Calculated properties

1. hexagonal Ca$_5$(PO$_4$)$_3$F (space group P6$_3$/m): DFT (r2SCAN) ionisation energy of a hydrogen-like donor 133.26 meV, effective Bohr radius of a hydrogenic donor 6.0 Å, static relative permittivity ε$_r$ screening a point charge 9.8
2. TaNbSi (space group Fmmm): DFT (r2SCAN) crystal density 10.35 g/cm^3, energy relative to the most stable decomposition products 30 meV/atom, E$_{coh}$ per atom 6.97 eV/atom, DOS at E$_F$ 0.52 per eV per atom
3. orthorhombic YBC (space group Cmcm): DFT (PBEsol) magnetization M 0.00 μ_B/atom
4. monoclinic Cu$_{27}$Pb$_2$Sn$_{24}$Bi$_4$ intermetallic (space group C2/m): DFT (r2SCAN) B$_0$ 74 GPa
5. triclinic Rh$_2$Ge$_3$Te$_3$ (space group P-1): hybrid DFT (HSE06) calculated band gap 0.00 eV
6. monoclinic In$_8$Ga$_6$AlMoF$_{32}$ (space group P2/m): r2SCANh E$_{form}$ -2.62 eV/atom
7. monoclinic La$_4$FeIr$_5$ intermetallic (space group C2/m): DFT (PBEsol) maximum on-site magnetic moment 2.43 μ_B, volume magnetization μ$_{0M}$ 0.00 T, modulus of the electron spin polarization P(E$_F$) 0.00 %, magnetic energy difference ΔE = E$_{other}$ − E$_{FM}$ (lowest-energy other order) -17 meV per magnetic atom
8. tetragonal TlAg$_2$Zn$_2$(AsO$_4$)$_3$(001) surface (space group I4$_1$/acd): DFT (r2SCAN) E$_{surf}$ 0.74 J/m2
9. orthorhombic W$_2$GaGeSi$_2$(100) surface (space group Aem2), slab: large: RPBE RPBE adsorption energy of O -0.80 eV
10. Rb2AgSbO4 (space group P4/mmm), (100) surface: DFT (r2SCAN) E$_{surf}$ 0.52 J/m2
11. CrB-type NbB (space group Cmcm): DFT (r2SCAN) modulus of elasticity in shear 210 GPa, Young's modulus (Y) 502 GPa
12. monoclinic LaBe$_{12}$Si (lanthanum beryllium silicide) (space group C2/m): DFT (r2SCAN) E$_{form}$ -0.12 eV/atom
13. VW (space group Pm-3m), (310) surface: DFT (PBEsol) E$_{surf}$ 3.60 J/m2
14. triclinic In$_2$AsO$_4$I (space group P-1): r2SCAN+rVV10 modulus of elasticity in shear 13 GPa, Young's modulus (Y) 33 GPa
15. orthorhombic Pt$_2$GaSi (platinum gallium silicide) (space group Pmn2$_1$): DFT (r2SCAN) magnetization M 0.00 μ_B/atom
16. CsK3MgBr6 (space group R-3c): hybrid DFT (HSE06) calculated band gap 5.22 eV